DFT results

Within r2SCAN with HSE06 band edges, the point defect Cr_Cu in CuAuIn2S4 (space group Fmm2, no. 42) (at the allowed chemical potentials that minimize its formation energy) is found to have a defect formation energy of the +2 charge state for E_F at the valence band edge of 0.42 eV, a defect formation energy of the +1 charge state for E_F at the valence band edge of 0.79 eV and a defect formation energy of the 0 charge state for E_F at the valence band edge of 2.09 eV. Si on In's site next to Zn on Ga's site in CuAu-I ordered InGaAs2 (space group P-4m2) (an ordered alloy) was studied in r2SCAN, where its complex binding energy ((Si_In-Zn_Ga)^{0} formed from Si_In^{1+} + Zn_Ga^{1-}, positive if bound) equals 0.28 eV.